Within r²SCAN, an O atom (bonded to 1 In and 3 Zn; 3.52 Å from the defect) at an O vacancy (charge +2; the missing O was bonded to 1 In and 3 Zn; nearest metals In at 2.0 Å, Zn at 2.4 Å, Zn at 2.4 Å, Zn at 2.5 Å and Zn at 3.1 Å) in a-InGaZnO (In:Ga:Zn = 1:1:4) (remark: such values missed their lab check; a learned potential made the glass) is found to have a quadrupole coupling C_Q of ¹⁷O of 1.35 MHz and a field-gradient asymmetry η of 0.89.
An O atom (bonded to 2 In, 1 Ga and 1 Zn; 3.70 Å from the defect) at an O vacancy (charge +2; the missing O was bonded to 2 In and 2 Ga; nearest metals Ga at 2.3 Å, In at 2.3 Å, Ga at 2.6 Å, In at 2.6 Å and In at 3.4 Å) in a-InGaZnO (In:Ga:Zn = 4:2:3) was studied in HSE06 on r2SCAN geometries (remark: such values missed their lab check; a learned potential made the glass; the sign means little, as η is near 1), where its quadrupole coupling C_Q of ¹⁷O equals 2.64 MHz.
An O atom (bonded to 2 Ga and 2 Zn; 3.61 Å from the defect) at interstitial H (charge -1; as a hydroxyl; nearest metals Ga at 2.3 Å, Ga at 2.4 Å, Ga at 2.7 Å, Zn at 2.7 Å and Zn at 2.7 Å) in a-InGaZnO₄ was studied in LAK on r2SCAN geometries (remark: such values missed their lab check; a learned potential made the glass; the structure isn't a minimum in HSE06; it may ionize in a larger cell; metals trap two of the electrons, and in HSE06 such forms are almost never as stable as charge +1; includes a lasting rearrangement of the glass; the sign means little, as η is near 1), where its quadrupole coupling C_Q of ¹⁷O equals -3.08 MHz.
An O atom (bonded to 2 In and 2 Zn; 2.94 Å from the defect) at an O vacancy (charge 0; the missing O was bonded to 2 Ga and 1 Zn; nearest metals Ga at 1.5 Å, Ga at 1.6 Å, Zn at 2.1 Å, Zn at 3.4 Å and Ga at 3.5 Å) in a-InGaZnO (In:Ga:Zn = 1:2:1) was studied in r²SCAN (remark: such values missed their lab check; a learned potential made the glass), where its quadrupole coupling C_Q of ¹⁷O equals 2.09 MHz and its field-gradient asymmetry η equals 0.30.
An O atom (bonded to 3 In and 1 Zn; 3.49 Å from the defect) (the lower in coupling of 2 such) at an O vacancy (charge 0; the missing O was bonded to 1 In and 3 Zn; nearest metals Zn at 1.5 Å, Zn at 1.7 Å, Zn at 1.7 Å, Zn at 2.7 Å and In at 3.0 Å) in amorphous InZnO_x (In/Zn = 1/1) was studied in LAK on r2SCAN geometries (remark: such values missed their lab check; a learned potential made the glass; it may ionize in a larger cell; includes a lasting rearrangement of the glass), where its quadrupole coupling C_Q of ¹⁷O equals -1.95 MHz.
An O atom (bonded to 2 In, 1 Ga and 1 Zn at 1.90 to 2.32 Å) in amorphous In-Ga-Zn oxide (In:Ga:Zn = 4:1:1) (defect-free, quenched sample 3) was studied in LAK on r2SCAN geometries (remark: such values missed their lab check; a learned potential made the glass), where its quadrupole coupling C_Q of ¹⁷O equals -2.76 MHz.
An O atom (bonded to 3 In at 2.05 to 2.07 Å) in a-InGaZnO (In:Ga:Zn = 10:1:1) (defect-free, quenched sample 3) was studied in LAK on r2SCAN geometries (remark: such values missed their lab check; a learned potential made the glass), where its quadrupole coupling C_Q of ¹⁷O equals 5.18 MHz.
An O atom (bonded to 3 Ga; 2.86 Å from the defect) at interstitial H (charge -1; as H on metal; nearest metals Ga at 1.5 Å, Ga at 2.9 Å, Ga at 2.9 Å, Ga at 3.0 Å and Ga at 3.0 Å) in a-Ga₂O₃ was studied in LAK on r2SCAN geometries (remark: such values missed their lab check; a learned potential made the glass; usually not the lowest form at this charge; includes a lasting rearrangement of the glass), where its quadrupole coupling C_Q of ¹⁷O equals 3.60 MHz.
An O atom (bonded to 1 Ga and 2 Zn; 3.47 Å from the defect) at an O vacancy (charge 0; the missing O was bonded to 1 In and 3 Zn; nearest metals In at 1.5 Å, Zn at 1.8 Å, Zn at 1.9 Å, Zn at 2.6 Å and Zn at 3.0 Å) in a-InGaZnO (In:Ga:Zn = 5:1:6) was studied in LAK on r2SCAN geometries (remark: such values missed their lab check; a learned potential made the glass), where its quadrupole coupling C_Q of ¹⁷O equals -3.01 MHz.
An O atom (bonded to 3 In and 1 Zn at 2.03 to 2.27 Å) in a-InGaZnO (In:Ga:Zn = 5:1:3) (defect-free, quenched sample 2) was studied in HSE06 on r2SCAN geometries (remark: such values missed their lab check; a learned potential made the glass), where its quadrupole coupling C_Q of ¹⁷O equals 4.00 MHz.
An O atom (bonded to 2 In and 2 Zn; 3.41 Å from the defect) at interstitial H (charge -1; as a hydroxyl; nearest metals Zn at 2.5 Å, Ga at 2.9 Å, In at 2.9 Å, Ga at 2.9 Å and In at 3.0 Å) in amorphous In-Ga-Zn oxide (In:Ga:Zn = 3:1:2) was studied in HSE06 on r2SCAN geometries (remark: such values missed their lab check; a learned potential made the glass; it may ionize in a larger cell; metals trap two of the electrons, and in HSE06 such forms are almost never as stable as charge +1; the sign means little, as η is near 1), where its quadrupole coupling C_Q of ¹⁷O equals 1.45 MHz.
Within HSE06 on r2SCAN geometries, an O atom (bonded to 1 Ga and 2 Zn; to 2 Ga and 2 Zn without the defect; 3.97 Å from the defect) at an O vacancy (charge +2; the missing O was bonded to 1 Ga and 3 Zn; nearest metals Zn at 2.1 Å, Zn at 2.4 Å, Ga at 2.5 Å, Ga at 2.9 Å and Zn at 3.2 Å) in a-InGaZnO (In:Ga:Zn = 1:3:6) (remark: such values missed their lab check; a learned potential made the glass; the structure isn't a minimum in HSE06; includes a lasting rearrangement of the glass) is found to have a quadrupole coupling C_Q of ¹⁷O of 4.22 MHz.
Within LAK on r2SCAN geometries, an O atom (bonded to 2 In and 2 Zn; 2.30 Å from the defect) at an O vacancy (charge +2; the missing O was bonded to 1 In and 3 Zn; nearest metals Zn at 2.0 Å, Zn at 2.0 Å, Zn at 2.3 Å, In at 2.4 Å and In at 3.3 Å) in amorphous In-Ga-Zn oxide (In:Ga:Zn = 1:1:2) (remark: such values missed their lab check; a learned potential made the glass; includes a lasting rearrangement of the glass) is found to have a quadrupole coupling C_Q of ¹⁷O of -2.07 MHz.
An O atom (bonded to 3 In and 1 Ga; 2.74 Å from the defect) at an O vacancy holding one H (charge -1; as H on metal; the missing O was bonded to 3 In and 1 Ga; nearest metals In at 2.0 Å, Ga at 2.1 Å, In at 2.5 Å, In at 3.3 Å and In at 3.6 Å) in amorphous InGaO_x (In/Ga = 3/1) was studied in r²SCAN (remark: such values missed their lab check; a learned potential made the glass; it may ionize in a larger cell; metals trap two of the electrons, and in HSE06 such forms are almost never as stable as charge +1; includes a lasting rearrangement of the glass), where its quadrupole coupling C_Q of ¹⁷O equals 1.97 MHz and its field-gradient asymmetry η equals 0.66.
An O atom (bonded to 2 Ga and 1 Zn; to 1 In, 2 Ga and 1 Zn without the defect; 1.92 Å from the defect) at an O vacancy (charge 0; the missing O was bonded to 1 In and 3 Ga; nearest metals In at 1.8 Å, Ga at 2.0 Å, Ga at 2.3 Å, Ga at 2.3 Å and Zn at 3.5 Å) in a-InGaZnO (In:Ga:Zn = 2:3:1) was studied in r²SCAN (remark: such values missed their lab check; a learned potential made the glass), where its quadrupole coupling C_Q of ¹⁷O equals 5.00 MHz and its field-gradient asymmetry η equals 0.46.
Within HSE06 on r2SCAN geometries, an O atom (bonded to 1 In and 3 Zn; 3.85 Å from the defect) at interstitial H (charge -1; as a hydroxyl; nearest metals Zn at 2.2 Å, Zn at 2.3 Å, In at 2.5 Å, In at 2.6 Å and In at 2.6 Å) in amorphous InZnO_x (In/Zn = 1/3) (remark: such values missed their lab check; a learned potential made the glass; it may ionize in a larger cell; metals trap two of the electrons, and in HSE06 such forms are almost never as stable as charge +1; includes a lasting rearrangement of the glass) is found to have a quadrupole coupling C_Q of ¹⁷O of 2.16 MHz.